{"compound": "the reaction MoOBr* → MoBr* + O* on Mo(110)", "method": "RPBE//rev-vdW-DF2", "remark": "further bonds break past the saddle", "barrier height from the adsorbed reactant to the transition state [eV]": 0.42}
{"compound": "reaction Ru(dmbd)* → Ru* + dmbd* on Ru(10-15)", "system": "dmbd: 2,3-dimethylbutadiene", "method": "RPBE//rev-vdW-DF2", "barrier height from the adsorbed reactant to the transition state [eV]": 0.38}